crystal & space group & case & theory & remark & result \\
\hline
α-quartz SiO2 & P3221 & Re on Si's site, net spin 1 μB at charge 0 and 2 μB at charge -1, in a metastable form at charge -1 & r2SCAN & this method missed its lab check & (0/-) CTL above the VBM 5.00 eV; (0/-) CTL below the CBM 1.61 eV \\
cristobalite-like germanium(IV) selenide & I-42d & B incorporated on the Se sublattice & HSE06 & the host's gap may be too narrow & (-/3-) CTL above the VBM 2.06 eV; (-/3-) CTL below the CBM 0.43 eV \\
interstitial O in amorphous Ga-Zn oxide (Ga:Zn = 5:1) & - & at a site where it rests at charge 0 as a peroxide ion, with O bonded to Ga at 1.94 Å, Ga at 2.03 Å, and O bonded to Ga at 1.91 Å, Ga at 2.08 Å & r2SCAN & a learned potential made the glass; not checked against measurements, and a related check on crystals missed; one site in one model & (0/2-) CTL above the VBM 0.58 eV \\
Cu substituting for Mo in free-standing monolayer 2H-MoSe2 & - & - & dielectric-dependent range-separated hybrid r2SCAN & the defect holds the carrier little better than the perfect sheet does; a charge is only barely stable; such values missed their lab check & (-/2-) CTL above the VBM 2.36 eV; (-/2-) CTL below the CBM 0.07 eV; Fermi-level position of the -1/-2 charge-state transition, with the vacuum level as zero -3.62 eV \\
alpha-aluminium oxide & - & As in an interstitial position & DD-RSH-CAM & a lower state may be missing; the host's gap may be too wide; this method missed its lab check & (3+/+) CTL above the VBM 5.52 eV; (3+/+) CTL below the CBM 4.46 eV; (+/-) CTL above the VBM 7.15 eV; (+/-) CTL below the CBM 2.83 eV \\
alpha-germanium & - & C-vacancy complex, net spin 0 μB at charge 0 and 1 μB at charge -1 & HISS & the spin is unsure; may be a broken-symmetry spin state; this method missed its lab check & (0/-) CTL above the VBM 0.39 eV; (0/-) CTL below the CBM 0.67 eV \\
YAG (Y3Al5O12) & Ia-3d & Zr on Y's site & HSE06 & less sure for a partly filled d or f shell; the host's gap may be too narrow; this method missed its lab check & (+/0) CTL above the VBM 4.95 eV; (+/0) CTL below the CBM 1.35 eV \\
Dy2O3 & Ia-3 & interstitial Ta & HSE06 & a lower state may be missing; spin-orbit coupling matters here, and is left out; less sure for a partly filled d or f shell; a charge may not be stable; the host's gap may be too narrow; this method missed its lab check & (4+/3+) CTL above the VBM 3.01 eV; (4+/3+) CTL below the CBM 2.46 eV; (3+/2+) CTL above the VBM 3.15 eV; (3+/2+) CTL below the CBM 2.32 eV \\